At the GGA-PBEsol level, Si2As3PO14 in P1 (under biaxial strain of -2% in the (001) plane) shows a lattice parameter along the a axis of 4.404 Å, a lattice parameter b of 6.362 Å, a lattice parameter c of 7.490 Å, a mass density of 4.384 g/cm^3, an avg. NN distance r_NN of 1.653 Å and a shortest center-to-vertex distance in the Si coordination polyhedron of 1.748 Å. According to GGA-PBE, Cd2ZnSSe2 in I-4m2 has a lattice parameter along the a axis of 4.195 Å, a lattice parameter c of 17.97 Å, a mass density of 5.045 g/cm^3 and an avg. NN distance r_NN of 2.536 Å. According to GGA-PBEsol, ZrWAl6 in C2/m (under biaxial strain of +1% in the (001) plane) has a lattice parameter along the a axis of 9.490 Å, a lattice parameter b of 3.883 Å, a lattice parameter c of 7.666 Å, a mass density of 5.632 g/cm^3, an avg. NN distance r_NN of 2.705 Å and a shortest center-to-vertex distance in the W coordination polyhedron of 2.681 Å. According to GGA-PBEsol, ScTaReZn in F-43m has a lattice parameter along the a axis of 6.390 Å, a mass density of 12.15 g/cm^3 and an avg. NN distance r_NN of 2.767 Å.